Relaxed structures from a DFT study of a Ga vacancy near the interface of Al2O3 on Ga-terminated GaAs(001)

They can include metastable forms and reference structures, such as a clean host or a free molecule. Learned potentials proposed many of the starting structures, and made any amorphous part.

A periodic cell (Al56As48Ga55H2O95, charge -1), relaxed in r2SCAN:
256
Lattice="11.3358 0 0 0 11.3358 0 -0.0466 0.1965 31.2178" pbc="T T T"
O 1.758 4.125 0.23
Ga 8.68 8.692 0.162
Ga 2.609 8.808 0.204
Ga 8.162 2.757 0.274
Ga 5.781 5.54 0.308
Ga 0.154 11.241 0.284
Ga 5.273 0.478 0.483
Ga 2.868 2.921 0.961
As 9.826 4.299 1.369
As 1.276 7.16 1.46
As 7.069 7.276 1.484
As 4.11 10.057 1.686
As 9.91 10.064 1.726
As 1.339 1.343 1.882
As 6.966 1.46 1.876
As 4.37 4.457 1.943
Ga 8.463 5.741 2.898
Ga 11.22 2.965 2.97
Ga 2.693 5.846 3.026
Ga 11.303 8.534 3.033
Ga 5.612 8.615 2.991
Ga 8.455 0.042 3.182
Ga 5.7 2.972 3.313
Ga 2.783 11.349 3.264
As 1.323 4.348 4.43
As 9.85 7.123 4.421
As 4.157 7.238 4.444
As 9.848 1.563 4.488
As 7.136 4.435 4.549
As 6.999 9.961 4.516
As 4.199 1.506 4.583
As 1.327 9.925 4.557
Ga 11.261 0.092 5.882
Ga 2.733 2.94 5.906
Ga 11.256 5.742 5.884
Ga 5.583 5.807 5.861
Ga 8.438 8.527 5.883
Ga 5.618 0.079 5.962
Ga 8.472 2.95 5.955
Ga 2.777 8.58 5.965
As 1.335 1.493 7.317
As 7.034 1.523 7.339
As 4.18 4.368 7.276
As 1.332 7.151 7.327
As 6.996 7.165 7.326
As 9.85 9.987 7.275
As 9.873 4.346 7.364
As 4.181 10.014 7.367
Ga 8.46 0.066 8.706
Ga 5.591 2.964 8.72
Ga 2.753 5.736 8.724
Ga 11.252 8.59 8.739
Ga 2.758 0.103 8.771
Ga 11.261 2.887 8.753
Ga 8.4 5.74 8.753
Ga 5.596 8.585 8.76
As 4.179 1.567 10.139
As 1.344 4.31 10.125
As 4.152 7.155 10.14
As 9.807 7.174 10.143
As 7.054 10.003 10.117
As 9.842 1.463 10.161
As 6.997 4.333 10.199
As 1.335 9.999 10.175
Ga 5.673 0.153 11.463
Ga 11.216 5.7 11.5
Ga 11.258 0.075 11.615
Ga 8.416 2.859 11.596
Ga 2.749 2.955 11.597
Ga 5.554 5.778 11.599
Ga 2.738 8.545 11.59
Ga 8.396 8.572 11.602
As 4.277 10.051 12.791
As 1.252 7.073 12.945
As 1.337 1.53 13.007
As 6.997 1.47 13.037
As 9.843 4.298 12.951
As 4.125 4.392 13.027
As 6.943 7.199 13.032
As 9.85 9.952 13.019
Ga 2.863 11.373 14.223
Ga 8.299 5.602 14.333
Ga 5.54 2.949 14.413
Ga 11.164 8.407 14.438
Ga 5.576 8.768 14.422
Ga 8.456 11.352 14.449
Ga 11.299 2.997 14.464
Ga 2.66 5.771 14.494
As 1.664 9.694 15.524
As 3.608 7.843 15.633
As 4.14 1.427 15.766
As 9.948 1.437 15.796
As 6.768 4.472 15.796
As 9.693 6.917 15.823
As 1.383 4.298 16.033
As 7.113 9.974 16.002
Ga 8.146 2.849 16.87
Ga 0.394 11.394 16.928
Ga 5.754 0.291 17.214
Ga 2.627 2.499 17.401
Ga 0.089 5.976 17.363
Ga 8.181 8.079 17.382
Ga 4.703 7.043 17.624
O 0.75 7.607 17.769
O 6.941 1.683 17.889
H 4.494 5.538 17.893
O 1.411 1.158 18.11
O 6.519 7.571 18.107
O 11.129 10.463 18.384
O 8.681 3.607 18.453
O 3.677 3.341 18.574
O 4.742 10.979 18.67
O 9.449 8.168 18.799
Al 11.268 8.74 18.759
O 11.219 5.06 18.991
O 4.272 7.937 19.223
Al 7.524 2.335 19.495
O 2.04 9.913 19.474
Al 1.064 11.337 19.575
Al 10.008 3.789 19.673
Al 6.09 7.672 19.911
Al 3.662 9.554 19.88
Al 5.232 0.484 20.104
Al 4.457 3.57 20.085
O 6.381 3.739 20.105
O 6.942 0.632 20.311
O 9.132 2.215 20.283
O 0.364 3.149 20.349
Al 1.244 4.807 20.272
O 1.862 6.569 20.337
O 7.64 6.844 20.354
Al 9.127 7.749 20.541
O 11.19 8.503 20.584
O 6.155 9.288 20.666
O 4.494 1.954 20.814
Al 7.31 5.162 20.834
O 10.907 11.274 20.781
O 9.11 4.765 20.923
O 5.255 6.282 20.918
Al 3.539 6.851 20.862
O 1.866 0.913 21.002
O 3.055 4.421 20.967
O 8.792 9.348 21.232
O 4.225 10.845 21.212
Al 7.405 10.482 21.318
Al 9.763 1.115 21.39
O 3.609 8.519 21.436
Al 0.574 7.068 21.491
Al 10.461 9.81 21.638
Al 0.939 2.224 21.697
Al 3.397 1.027 21.847
O 0.366 5.252 21.796
O 9.953 7.066 22.099
O 8.601 0.255 22.287
Al 4.998 9.346 22.312
Al 9.992 5.216 22.465
O 10.8 1.85 22.635
O 6.974 5.204 22.573
O 2.196 2.765 22.812
O 3.412 6.402 22.773
Al 2.998 4.511 22.852
O 6.474 10.4 22.932
Al 5.428 6.174 22.969
O 6.059 7.922 23.008
O 1.041 7.725 23.063
O 6.728 2.074 23.272
O 4.691 4.312 23.343
O 9.077 3.817 23.413
O 10.803 9.765 23.359
O 4.011 0.752 23.474
Al 7.284 3.76 23.526
Al 2.721 7.836 23.681
Al 7.685 0.364 23.81
O 3.757 9.371 23.759
Al 10.666 7.586 23.89
Al 9.913 2.425 24.06
O 10.651 5.803 24.098
Al 7.149 8.882 24.078
Al 5.349 1.59 24.238
O 1.523 0.745 24.296
O 2.17 4.447 24.515
Al 0.399 10.737 24.526
Al 1.631 2.625 24.614
O 8.263 10.191 24.605
Al 3.093 10.874 24.55
O 8.819 7.811 24.689
O 5.232 6.274 24.821
O 8.799 1.396 24.898
O 11.231 3.089 24.991
O 6.741 4.154 25.143
Al 4.928 4.476 25.157
O 1.751 9.806 25.156
O 6.44 0.53 25.258
O 4.589 2.667 25.376
O 2.364 7.198 25.418
Al 10.864 4.782 25.464
Al 9.512 9.385 25.526
O 11.052 8.19 25.602
O 6.113 8.944 25.598
O 10.59 10.813 25.855
Al 2.294 5.474 25.968
O 4.027 11.418 25.995
Al 5.771 7.274 26.152
Al 1.385 8.463 26.217
O 2.068 2.34 26.401
O 9.369 5.09 26.386
Al 5.675 10.505 26.378
Al 7.807 1.163 26.457
Al 8.904 7.091 26.502
Al 3.746 1.776 26.594
O 3.841 4.884 26.572
Al 7.534 4.546 26.666
O 0.681 5.238 26.727
O 7.27 6.464 26.67
O 7.94 2.797 27.079
O 8.86 8.898 27.104
O 4.629 7.212 27.507
Al 10.554 11.104 27.578
O 6.693 11.491 27.643
O 9.086 0.693 27.847
Al 0.889 2.308 27.771
O 2.123 8.979 27.775
O 6.117 4.505 27.866
O 4.868 9.82 27.861
O 0.726 0.56 28.024
O 10.696 3.161 28.004
O 9.88 6.897 28.008
Al 10.37 5.166 28.144
O 4.399 1.717 28.211
Al 4.581 5.519 28.205
Al 3.796 8.507 28.378
Al 9.035 2.665 28.47
O 11.021 9.696 28.508
Al 4.876 11.329 28.741
Al 9.66 8.548 28.758
O 8.704 4.496 28.889
Al 1.463 10.348 28.888
O 1.877 2.837 29.132
O 3.125 5.329 29.093
Al 7.712 11.458 29.24
Al 7.008 4.875 29.336
O 3.063 11.302 29.262
Al 3.173 1.729 29.515
O 0.151 5.382 29.563
O 5.756 6.094 29.72
O 8.438 9.84 29.723
Al 1.76 4.589 29.764
O 8.296 1.846 29.911
O 3.568 8.433 30.065
O 6.023 11.455 30.092
H 10.782 0.933 30.37
O 9.809 7.728 30.473
O 1.216 10.14 30.679
O 6.88 4.228 30.962
O 3.951 1.979 31.054
Ga 10.891 6.263 31.129

A periodic cell (Al56As48Ga55H2O95, net moment 1 μB), relaxed in r2SCAN:
256
Lattice="11.3358 0 0 0 11.3358 0 -0.0466 0.1965 31.2178" pbc="T T T"
Ga 8.657 8.704 0.159
Ga 2.568 8.825 0.226
Ga 8.157 2.748 0.259
O 1.714 4.091 0.275
Ga 5.787 5.513 0.323
Ga 0.123 11.257 0.305
Ga 5.265 0.476 0.491
Ga 2.857 2.906 0.985
As 9.811 4.295 1.375
As 1.255 7.157 1.468
As 7.059 7.271 1.485
As 4.098 10.056 1.697
As 9.889 10.062 1.736
As 1.331 1.331 1.907
As 6.962 1.463 1.875
As 4.363 4.448 1.95
Ga 8.454 5.74 2.901
Ga 11.216 2.967 2.971
Ga 2.686 5.846 3.024
Ga 11.29 8.535 3.039
Ga 5.604 8.607 2.991
Ga 8.444 0.044 3.188
Ga 5.696 2.97 3.318
Ga 2.778 11.344 3.283
As 1.322 4.346 4.433
As 9.844 7.122 4.429
As 4.157 7.229 4.449
As 9.845 1.562 4.492
As 6.993 9.956 4.519
As 4.196 1.507 4.596
As 7.13 4.435 4.555
As 1.318 9.921 4.571
Ga 11.254 0.095 5.891
Ga 2.731 2.945 5.915
Ga 11.26 5.743 5.882
Ga 5.584 5.803 5.873
Ga 8.438 8.529 5.888
Ga 5.616 0.074 5.962
Ga 8.471 2.95 5.952
Ga 2.779 8.575 5.961
As 1.335 1.495 7.33
As 7.036 1.52 7.336
As 4.183 4.366 7.296
As 1.345 7.145 7.327
As 7.001 7.166 7.339
As 9.849 9.987 7.291
As 9.875 4.346 7.36
As 4.183 10.006 7.365
Ga 8.453 0.072 8.713
Ga 5.591 2.94 8.724
Ga 2.773 5.754 8.739
Ga 11.273 8.586 8.73
Ga 2.759 0.09 8.765
Ga 11.26 2.9 8.756
Ga 8.416 5.738 8.753
Ga 5.605 8.594 8.765
As 1.354 4.324 10.123
As 9.837 7.171 10.138
As 7.044 10.02 10.138
As 4.197 1.521 10.15
As 9.842 1.468 10.165
As 7.005 4.318 10.187
As 4.172 7.183 10.167
As 1.355 9.984 10.182
Ga 5.65 0.113 11.544
Ga 11.266 5.737 11.516
Ga 8.399 2.847 11.599
Ga 2.748 2.926 11.552
Ga 5.586 5.778 11.585
Ga 2.779 8.583 11.64
Ga 8.435 8.595 11.566
Ga 11.262 11.395 11.596
As 9.882 4.274 12.904
As 1.365 1.49 12.967
As 4.133 4.361 12.958
As 1.301 7.12 12.977
As 7.004 7.215 12.988
As 9.851 9.969 13.015
As 4.275 10.053 12.963
As 6.999 1.454 13.086
Ga 8.439 5.692 14.249
Ga 2.846 0.106 14.385
Ga 5.476 2.938 14.39
Ga 11.29 2.91 14.39
Ga 2.708 5.756 14.457
Ga 11.29 8.558 14.454
Ga 5.618 8.67 14.5
Ga 8.444 11.298 14.509
As 6.916 4.445 15.61
As 9.854 6.979 15.741
As 1.623 9.83 15.689
As 9.92 1.438 15.799
As 4.048 7.318 15.769
As 4.08 1.625 15.925
As 1.333 4.248 15.872
As 7.103 9.925 16.084
Ga 8.21 2.861 16.894
Ga 0.338 11.441 17.003
Ga 5.506 5.935 17.119
Ga 5.783 0.367 17.205
Ga 8.242 7.893 17.339
Ga 2.384 2.768 17.601
O 0.885 7.723 17.843
O 6.972 1.747 17.868
Ga 10.888 6.542 17.946
H 4.858 4.828 17.986
O 6.734 7.046 17.983
O 1.349 1.282 18.167
O 8.707 3.634 18.458
O 11.286 10.468 18.506
O 4.742 11.183 18.65
O 4.544 8.31 18.655
O 9.425 7.53 18.82
O 2.845 3.869 19.009
O 11.209 5.054 18.955
Al 0.857 8.982 18.981
Al 7.53 2.39 19.514
O 2.211 10.049 19.457
Al 1.1 0.16 19.637
Al 5.894 7.657 19.587
Al 3.951 9.625 19.641
Al 9.995 3.852 19.72
Al 5.23 0.686 20.085
O 6.385 3.742 20.067
Al 4.391 3.997 20.143
Al 1.378 4.738 20.128
O 6.942 0.712 20.29
O 4.977 5.938 20.313
O 1.876 6.577 20.293
O 9.107 2.304 20.363
O 0.325 3.146 20.354
O 7.334 6.928 20.479
Al 8.927 7.624 20.544
O 6.169 9.308 20.522
O 0.119 8.596 20.59
O 4.393 2.163 20.674
Al 7.155 5.206 20.812
O 10.937 11.335 20.819
O 9.009 4.919 20.876
Al 3.49 6.665 21.006
O 8.833 9.354 20.977
O 1.874 0.998 21.055
O 3.857 8.404 21.113
Al 7.404 10.468 21.208
O 4.285 10.947 21.161
O 3.038 4.6 21.283
Al 9.748 1.138 21.407
Al 0.58 7.05 21.447
Al 10.48 9.779 21.519
O 0.31 5.258 21.684
Al 3.447 1.114 21.793
Al 0.901 2.292 21.751
O 9.942 7.144 22.026
O 8.579 0.214 22.239
Al 5.031 9.3 22.175
Al 9.977 5.262 22.405
O 6.739 5.195 22.545
O 10.76 1.878 22.669
O 2.111 2.823 22.917
O 3.522 6.542 22.899
O 6.492 10.334 22.86
O 6.013 7.879 23.04
Al 2.929 4.526 23.061
O 1.056 7.662 23.054
O 6.671 2.111 23.257
O 9.015 3.866 23.339
Al 5.372 6.191 23.315
O 10.759 9.691 23.289
O 3.985 0.852 23.449
Al 7.228 3.795 23.516
O 4.589 4.374 23.622
O 3.711 9.418 23.566
Al 7.648 0.343 23.758
Al 10.651 7.641 23.829
Al 2.659 7.923 23.792
O 10.611 5.843 24.037
Al 9.834 2.482 24.051
Al 7.107 8.882 24.082
O 1.483 0.706 24.297
Al 5.326 1.635 24.269
Al 3.067 10.897 24.448
Al 0.367 10.681 24.453
O 1.989 4.51 24.614
O 8.229 10.2 24.6
Al 1.523 2.603 24.656
O 8.771 7.82 24.68
O 8.745 1.402 24.851
O 11.145 3.104 25.017
O 1.751 9.703 25.009
O 5.273 6.285 25.075
O 6.403 0.514 25.219
O 6.79 4.203 25.163
Al 4.976 4.459 25.398
Al 10.889 4.838 25.415
O 4.655 2.651 25.516
O 2.345 7.214 25.494
Al 9.467 9.388 25.513
O 11.013 8.183 25.581
O 6.09 8.962 25.624
O 10.601 10.785 25.818
O 3.969 11.393 25.939
Al 2.246 5.502 26.062
Al 1.33 8.486 26.23
O 9.389 5.136 26.343
Al 5.836 7.337 26.332
Al 7.778 1.162 26.423
O 2.025 2.32 26.404
Al 5.633 10.531 26.368
Al 8.954 7.099 26.5
Al 3.694 1.726 26.607
Al 7.59 4.576 26.704
O 3.754 4.872 26.674
O 0.618 5.275 26.78
O 7.326 6.506 26.804
O 7.925 2.794 27.051
O 8.86 8.914 27.105
Al 10.534 11.096 27.546
O 4.608 7.235 27.594
O 6.666 11.503 27.621
O 9.067 0.686 27.809
Al 0.859 2.307 27.794
O 6.061 4.531 27.821
O 2.083 9.03 27.76
O 4.825 9.844 27.854
O 0.695 0.562 28.028
O 10.677 3.171 28.012
O 9.929 6.923 28.006
Al 10.407 5.187 28.106
O 4.349 1.686 28.222
Al 4.522 5.539 28.276
Al 9.015 2.669 28.439
Al 3.742 8.544 28.391
O 11 9.708 28.509
O 8.647 4.521 28.783
Al 9.649 8.555 28.761
Al 4.84 11.323 28.77
Al 1.419 10.363 28.913
O 1.855 2.84 29.147
O 3.071 5.361 29.171
Al 7.695 11.462 29.215
Al 6.97 4.877 29.3
O 3.024 11.296 29.301
Al 3.14 1.723 29.539
O 0.113 5.364 29.59
O 5.713 6.067 29.736
O 8.418 9.847 29.717
Al 1.719 4.579 29.814
O 8.285 1.853 29.884
O 3.512 8.47 30.072
O 6.011 11.456 30.092
H 10.762 0.965 30.397
O 9.782 7.734 30.476
O 1.166 10.144 30.701
O 6.892 4.227 30.933
O 3.942 1.978 31.065
Ga 10.854 6.27 31.135

A periodic cell (Al56As48Ga55H2O95, charge +1), relaxed in r2SCAN:
256
Lattice="11.3358 0 0 0 11.3358 0 -0.0466 0.1965 31.2178" pbc="T T T"
O 1.764 4.097 0.244
Ga 8.682 8.693 0.166
Ga 2.605 8.819 0.247
Ga 8.179 2.741 0.286
Ga 5.804 5.514 0.348
Ga 0.153 11.249 0.318
Ga 5.282 0.476 0.503
Ga 2.881 2.908 0.981
As 9.832 4.296 1.401
As 1.278 7.157 1.488
As 7.077 7.274 1.504
As 4.116 10.063 1.726
As 9.904 10.064 1.744
As 1.349 1.341 1.917
As 6.973 1.462 1.898
As 4.375 4.446 1.971
Ga 8.47 5.745 2.927
Ga 11.233 2.968 3.001
Ga 5.623 8.611 3.019
Ga 2.702 5.845 3.053
Ga 11.305 8.541 3.055
Ga 8.461 0.044 3.208
Ga 2.789 0.02 3.306
Ga 5.708 2.974 3.344
As 9.854 1.567 4.522
As 1.334 4.352 4.469
As 9.857 7.134 4.456
As 4.173 7.23 4.481
As 4.206 1.517 4.626
As 7.14 4.442 4.584
As 1.323 9.933 4.595
As 7.009 9.965 4.551
Ga 11.261 0.104 5.927
Ga 5.595 5.804 5.915
Ga 11.27 5.756 5.909
Ga 8.454 8.541 5.922
Ga 5.628 0.087 5.99
Ga 2.741 2.951 5.952
Ga 8.477 2.959 5.982
Ga 2.79 8.586 5.978
As 9.855 10.005 7.343
As 1.339 1.508 7.375
As 7.039 1.534 7.378
As 4.192 4.36 7.351
As 9.879 4.364 7.391
As 1.357 7.163 7.358
As 7.008 7.186 7.377
As 4.183 10.024 7.391
Ga 2.765 0.101 8.802
Ga 8.447 0.091 8.76
Ga 5.591 2.928 8.79
Ga 11.256 2.919 8.787
Ga 2.777 5.767 8.766
Ga 8.423 5.757 8.781
Ga 5.602 8.62 8.791
Ga 11.301 8.612 8.766
As 4.196 1.486 10.239
As 9.84 1.494 10.211
As 1.355 4.345 10.165
As 6.998 4.352 10.222
As 4.166 7.207 10.2
As 9.85 7.21 10.163
As 7.015 10.05 10.189
As 1.372 10.011 10.252
Ga 11.258 5.767 11.535
Ga 11.277 0.11 11.636
Ga 2.732 2.918 11.572
Ga 8.386 2.882 11.618
Ga 5.616 5.85 11.604
Ga 8.426 8.626 11.564
Ga 2.823 8.618 11.694
Ga 5.61 11.387 11.69
As 9.87 4.326 12.931
As 4.148 4.383 12.962
As 1.282 7.195 13.045
As 7.035 7.266 13.011
As 9.807 10.036 13.013
As 1.367 1.531 13.062
As 6.946 1.539 13.122
As 4.313 9.908 13.2
Ga 2.449 5.47 14.261
Ga 8.392 5.692 14.261
Ga 2.876 0.124 14.407
Ga 11.247 2.997 14.425
Ga 11.131 8.588 14.447
Ga 8.424 0.1 14.465
Ga 5.477 3.035 14.48
Ga 5.722 8.442 14.783
As 6.783 4.657 15.725
As 1.356 10.045 15.682
As 9.776 1.638 15.802
As 9.691 7.076 15.814
As 4.067 1.63 15.959
As 1.269 4.35 16.037
As 7.179 10.076 16.067
Ga 5.487 6.78 16.676
As 2.413 8.066 16.844
Ga 8.032 3.009 16.907
Ga 0.067 0.298 16.989
Ga 5.727 0.346 17.181
Ga 11.27 6.022 17.337
H 4.335 6.001 17.381
Ga 8.318 8.293 17.44
Ga 2.403 2.687 17.557
O 0.86 7.721 17.828
O 6.853 1.781 17.878
O 6.63 7.592 18.021
O 3.56 8.566 18.01
O 1.241 1.29 18.152
O 10.925 10.616 18.436
O 8.585 3.714 18.492
O 4.63 11.01 18.6
O 9.611 8.174 18.82
O 11.167 5.091 18.927
Al 0.093 8.97 18.908
O 2.901 3.779 18.987
O 1.762 9.96 19.428
Al 7.462 2.33 19.502
Al 3.493 9.634 19.479
Al 0.902 0.159 19.6
Al 9.955 3.796 19.667
Al 6.221 7.623 19.782
Al 5.177 0.468 20.041
Al 4.388 3.692 20.131
O 6.302 3.708 20.087
Al 1.322 4.716 20.056
O 9.111 2.161 20.187
O 6.88 0.627 20.263
O 0.312 3.118 20.259
O 5.23 6.213 20.296
O 1.898 6.491 20.27
O 7.712 6.828 20.335
Al 9.204 7.729 20.549
O 6.237 9.266 20.494
O 4.37 1.967 20.617
O 11.248 8.497 20.656
Al 7.241 5.163 20.79
O 3.862 8.376 20.757
O 9.051 4.704 20.947
Al 3.577 6.589 20.901
O 10.874 11.272 20.859
O 1.797 0.978 20.989
O 4.121 10.817 21.085
O 3.305 4.618 21.225
O 8.814 9.324 21.238
Al 7.413 10.465 21.252
Al 9.719 1.136 21.385
Al 0.601 6.965 21.47
Al 0.887 2.313 21.697
O 0.401 5.147 21.687
Al 10.466 9.788 21.695
Al 3.36 1.02 21.76
Al 4.933 9.289 22.005
O 10.004 6.988 22.065
O 8.537 0.269 22.244
Al 10.028 5.155 22.436
O 6.803 5.206 22.516
O 10.74 1.928 22.605
O 2.163 2.804 22.816
O 3.559 6.561 22.795
O 6.392 10.365 22.81
O 5.972 7.889 22.91
Al 3.007 4.493 23
O 1.074 7.625 23.047
O 6.688 2.109 23.269
Al 5.403 6.184 23.253
O 4.016 0.792 23.378
O 9.024 3.837 23.418
O 3.655 9.37 23.417
O 10.814 9.706 23.395
Al 7.236 3.798 23.529
O 4.661 4.387 23.573
Al 7.668 0.353 23.786
Al 2.679 7.862 23.77
Al 10.702 7.502 23.921
Al 6.947 8.969 23.973
Al 9.861 2.439 24.066
O 10.735 5.713 24.053
O 1.531 0.691 24.249
Al 5.334 1.583 24.247
Al 3.113 10.858 24.405
O 8.224 10.108 24.484
Al 0.439 10.666 24.538
Al 1.591 2.585 24.624
O 2.106 4.445 24.574
O 8.946 7.719 24.703
O 8.788 1.345 24.873
O 11.202 3.041 25.003
O 5.296 6.305 25.01
O 1.841 9.706 25.064
O 6.442 0.493 25.214
O 6.797 4.199 25.174
O 4.639 2.635 25.449
Al 4.997 4.455 25.357
Al 9.5 9.348 25.447
Al 10.899 4.752 25.469
O 2.408 7.172 25.465
O 11.131 8.155 25.606
O 6.051 8.965 25.566
O 10.602 10.768 25.829
O 4.023 11.383 25.882
Al 2.29 5.454 26.04
Al 5.855 7.327 26.296
Al 1.42 8.449 26.25
O 2.052 2.287 26.383
O 9.409 5.097 26.37
Al 5.656 10.527 26.382
Al 7.811 1.148 26.455
Al 8.98 7.086 26.498
Al 3.722 1.708 26.586
Al 7.602 4.564 26.717
O 3.816 4.862 26.65
O 0.676 5.214 26.767
O 7.343 6.499 26.767
O 7.951 2.783 27.057
O 8.897 8.911 27.068
O 4.654 7.23 27.581
Al 10.545 11.064 27.56
O 6.704 11.481 27.616
O 9.093 0.68 27.828
Al 0.88 2.286 27.78
O 6.1 4.522 27.843
O 2.127 8.994 27.793
O 4.841 9.838 27.85
O 0.714 0.538 28.016
O 10.695 3.153 28.008
O 9.931 6.905 28.011
Al 10.395 5.167 28.143
O 4.372 1.656 28.2
Al 4.559 5.535 28.272
Al 3.786 8.519 28.417
Al 9.037 2.648 28.458
O 11.024 9.686 28.525
O 8.67 4.501 28.813
Al 9.664 8.542 28.759
Al 4.838 11.299 28.795
Al 1.438 10.343 28.927
O 1.886 2.842 29.117
O 3.066 5.392 29.106
Al 7.71 11.448 29.233
Al 6.99 4.861 29.333
O 3.037 11.293 29.306
Al 3.162 1.724 29.528
O 0.126 5.357 29.596
O 8.434 9.827 29.711
Al 1.743 4.586 29.785
O 5.72 6.047 29.753
O 8.298 1.84 29.902
O 3.581 8.483 30.102
O 6.025 11.444 30.097
H 10.804 0.948 30.394
O 9.801 7.721 30.48
O 1.197 10.13 30.715
O 6.914 4.225 30.965
O 3.965 1.979 31.053
Ga 10.88 6.264 31.152
